Simulation summary

According to r²SCAN+rVV10//rev-vdW-DF2, the reaction CF3C(O)O* → CF2C(O)O* + F* on Ru(0001) (remark: the same calculation in rev-vdW-DF2 missed its lab check) has a barrier height from the adsorbed reactant to the transition state of 1.06 eV. At the RPBE//rev-vdW-DF2 level, the reaction Al(acac)* → Al* + acac* on Al-terminated θ-CuAl2(001) precovered with 10.9 O per nm² (1.46 nm² cell, acac: acetylacetonate) (remark: the surface itself rearranges; the layer rearranges into a lower form than its reference; the layer has a lower arrangement that the search missed; the saddle has no imaginary mode on a rigid slab; counts from the reactant's rearranged layer; the top may be too high, as its layer is in a higher form than the reactant's; may include a further rebuilding of the surface; the barrier may be too low, as DFT didn't follow the whole path) shows a barrier height from the adsorbed reactant to the transition state of 2.67 eV. At the optB88-vdW//rev-vdW-DF2 level, H loss from adsorbed Ni(CH<sub>2</sub>CHCH<sub>2</sub>) to give Ni(CH<sub>2</sub>CHCH)* and H* on the Al/Ni termination of NiAl(110) after preadsorption of 6.4 Al(CH<sub>3</sub>)/nm² (0.94 nm² surface supercell) (remark: the same calculation in rev-vdW-DF2 missed its lab check on clean surfaces' barriers; the layer rearranges into a higher form than its reference, and a lower one may exist) shows a barrier height from the adsorbed reactant to the transition state of 1.27 eV and a change in apparent activation energy relative to the clean surface, both measured from the gas phase of 0.17 eV. According to optB88-vdW//rev-vdW-DF2, F loss from SiF<sub>4</sub>* to form SiF<sub>3</sub>* and F* on the Si-terminated (112) facet of tetragonal-phase MoSi<sub>2</sub> already carrying 7.3 Si adatoms per nm² (1.24 nm² surface supercell) (remark: the same calculation in rev-vdW-DF2 missed its lab check on clean surfaces' barriers; the search may have missed a lower arrangement of the layer) has a barrier height from the adsorbed reactant to the transition state of 0.62 eV, an apparent activation barrier, referenced to the gas-phase reactant of 0.27 eV and a change in apparent activation energy relative to the clean surface, both measured from the gas phase of -0.25 eV. According to RPBE//rev-vdW-DF2, Rh(CH<sub>2</sub>CHCHCH)(a) → Rh(a) + CH<sub>2</sub>CHCHCH(a) on the (111) face of rhodium has a barrier height from the adsorbed reactant to the transition state of 0.60 eV. According to RPBE//rev-vdW-DF2, dissociation of adsorbed H<sub>2</sub>O into OH* and H* on Al-terminated Al<sub>3</sub>Ti(110) has a barrier height from the adsorbed reactant to the transition state of 0.65 eV and an apparent activation barrier, referenced to the gas-phase reactant of 0.43 eV. According to optB88-vdW//rev-vdW-DF2, the reaction C2* → 2 C* on Ru/Si-terminated CsCl-type RuSi(110) (remark: the same calculation in rev-vdW-DF2 missed its lab check; the surface itself rearranges; only an estimate, as no saddle converged) has a barrier height from the adsorbed reactant to the transition state of 1.34 eV. At the rev-vdW-DF2 level, the decomposition CH<sub>3</sub>CC* → CH<sub>2</sub>CC* + H* over Ni-terminated δ-Ni<sub>2</sub>Si(100), indexed with b < a < c (remark: this method missed its lab check) shows a barrier height from the adsorbed reactant to the transition state of 0.87 eV. According to optB88-vdW//rev-vdW-DF2, MoHO<sub>2</sub>Cl* → MoO<sub>2</sub>Cl* + H* on Mo(110) (remark: the same calculation in rev-vdW-DF2 missed its lab check; the barrier may be too low, as DFT didn't follow the whole path) has a barrier height from the adsorbed reactant to the transition state of 0.46 eV. At the r²SCAN+rVV10//rev-vdW-DF2 level, the bond-breaking step that turns adsorbed Al(CH<sub>2</sub>CHCH<sub>2</sub>)I<sub>2</sub> into adsorbed Al(CH<sub>2</sub>CHCH<sub>2</sub>)I plus iodine adatom on Al/Rh-terminated RhAl(110) (remark: the same calculation in rev-vdW-DF2 missed its lab check; the top lies below the separated reactants or products) shows a barrier height from the adsorbed reactant to the transition state of -0.01 eV and an apparent activation barrier, referenced to the gas-phase reactant of -3.87 eV. At the rev-vdW-DF2 level, C<sub>2</sub>H<sub>5</sub>* → C<sub>2</sub>H<sub>4</sub>* + H* on Ir(111) (remark: this method missed its lab check) shows a barrier height from the adsorbed reactant to the transition state of 0.41 eV. According to RPBE//rev-vdW-DF2, the reaction Ta((CH3)3CN)(N(CH3)2)* → Ta(N(CH3)2)* + (CH3)3CN* on N-terminated ε-TaN(10-11) (remark: the saddle has no imaginary mode on a rigid slab) has a barrier height from the adsorbed reactant to the transition state of 0.97 eV. At the RPBE//rev-vdW-DF2 level, the dissociation of adsorbed SiHBr into adsorbed SiH and adsorbed Br on the Si-terminated (021) surface of C49-TiSi<sub>2</sub> (indexed with a < c < b) shows a barrier height from the adsorbed reactant to the transition state of 0.19 eV. According to RPBE//rev-vdW-DF2, H<sub>2</sub>* → 2 H* on Co/Si-terminated CoSi(100) has a barrier height from the adsorbed reactant to the transition state of 0.47 eV and an apparent activation barrier, referenced to the gas-phase reactant of 0.03 eV. According to r²SCAN+rVV10//rev-vdW-DF2, SiH<sub>3</sub>OC(CH<sub>3</sub>)(CHC(CH<sub>3</sub>)(O))(a) → SiH<sub>2</sub>OC(CH<sub>3</sub>)(CHC(CH<sub>3</sub>)(O))(a) + H(a) on copper(111) (remark: the same calculation in rev-vdW-DF2 missed its lab check; a lower, chelated state may have been missed; it probably has a faster way to split; the top lies below the separated reactants or products) has a barrier height from the adsorbed reactant to the transition state of -0.03 eV. At the optB88-vdW//rev-vdW-DF2 level, splitting of chemisorbed SiFCH3 into adsorbed SiCH3 and a fluorine adatom on Si-terminated CoSi2(111) (remark: the same calculation in rev-vdW-DF2 missed its lab check) shows a barrier height from the adsorbed reactant to the transition state of 0.81 eV. According to r²SCAN+rVV10//rev-vdW-DF2, the reaction NiCp2* → Ni(cyclo[CCHCHCHCH])(Cp)* + H* on Ni/Si-terminated NiSi(111) (remark: the same calculation in rev-vdW-DF2 missed its lab check) has a barrier height from the adsorbed reactant to the transition state of 0.92 eV and an apparent activation barrier, referenced to the gas-phase reactant of -0.85 eV. According to RPBE//rev-vdW-DF2, *MoO<sub>2</sub>(NH) → *MoO(OH)N on β-Mo<sub>2</sub>N(001) (Mo/N termination) has a barrier height from the adsorbed reactant to the transition state of 1.80 eV. According to optB88-vdW//rev-vdW-DF2, bond scission in CH<sub>3</sub>C* to give CH<sub>3</sub>* and a carbon adatom on the Si-terminated PtSi(011) facet (axes ordered b < a < c) (remark: the same calculation in rev-vdW-DF2 missed its lab check; the surface itself rearranges) has a barrier height from the adsorbed reactant to the transition state of 2.81 eV. At the RPBE//rev-vdW-DF2 level, the dissociation Al(C<sub>2</sub>H<sub>5</sub>)<sub>2</sub>(acac)* → Al(C<sub>2</sub>H<sub>5</sub>)<sub>2</sub>* + acac* on the Al/Sc-terminated Al<sub>3</sub>Sc(111) surface (acac: acetylacetonate) (remark: DFT didn't follow the whole path; the reactant is unbound in this method, so this means little) shows a barrier height from the adsorbed reactant to the transition state of 0.40 eV. At the r²SCAN+rVV10//rev-vdW-DF2 level, the surface reaction SiH<sub>3</sub>CH<sub>3</sub>_ads → CH<sub>3</sub>_ads + SiH<sub>3</sub>_ads on NbSi<sub>2</sub>(10-12), Si termination (remark: the same calculation in rev-vdW-DF2 missed its lab check) shows a barrier height from the adsorbed reactant to the transition state of 1.28 eV and an apparent activation barrier, referenced to the gas-phase reactant of 0.37 eV. According to rev-vdW-DF2, the surface reaction cyclo[CH(SiH)CHCHCHCH](ads) → cyclo[CH(Si)CHCHCHCH](ads) + H(ads) on ScSi(010) with Sc/Si termination (cell with c < a < b) (remark: this method missed its lab check; the program warned about an electronic state) has a barrier height from the adsorbed reactant to the transition state of 0.50 eV. According to rev-vdW-DF2, RuO<sub>4</sub>(ads) → RuO<sub>3</sub>(ads) + O(ads) on RuAl(100) (Al termination, Ru precoverage 22.3 nm⁻²) (1.07 nm² surface supercell) (remark: this method missed its lab check on clean surfaces' barriers; the program warned about an electronic state; it may split as it lands; the surface itself rearranges; the layer rearranges into a lower form than its reference; the layer is metastable) has a barrier height from the adsorbed reactant to the transition state of 0.87 eV. According to RPBE//rev-vdW-DF2, the reaction CH3CH2CH3* → CH3CHCH3* + H* on N/Ti-terminated TiN(100) (remark: the reactant is unbound in this method, so this means little) has a barrier height from the adsorbed reactant to the transition state of 1.78 eV. At the rev-vdW-DF2 level, CH<sub>3</sub>N(C)CH<sub>2</sub>C(CH<sub>2</sub>)O* → CH<sub>3</sub>N(C)CH<sub>2</sub>C(CH)O* + H* on Ni(111) (remark: this method missed its lab check) shows a barrier height from the adsorbed reactant to the transition state of 0.62 eV. At the rev-vdW-DF2 level, the reaction cyclo[CH2CH2CH2CHCH]* → cyclo[CH2CH2CHCHCH]* + H* on Al-terminated γ-TiAl(110) (remark: this method missed its lab check) shows a barrier height from the adsorbed reactant to the transition state of 1.15 eV and an apparent activation barrier, referenced to the gas-phase reactant of 0.61 eV. At the rev-vdW-DF2 level, dissociation of adsorbed MoI<sub>4</sub> into MoI<sub>3</sub>* and I* on Si-terminated Mo<sub>3</sub>Si(110) (remark: this method missed its lab check; it probably has a faster way to split) shows a barrier height from the adsorbed reactant to the transition state of 0.27 eV and an apparent activation barrier, referenced to the gas-phase reactant of -3.78 eV. According to RPBE//rev-vdW-DF2, the reaction SiBr* → Br* + Si* on Si-terminated HfSi(210) (axes b < c < a) has a barrier height from the adsorbed reactant to the transition state of 0.14 eV.